Computed values

- α-AlF₃ (R3̄c), Ag interstitial defect: r2SCAN shortest Ag–F bond length, q = +2 2.06 Å